Computed values

1. CoFe$_{7}$ (C2/m): DFT (PBE) formation energy per atom -0.01 eV atom⁻¹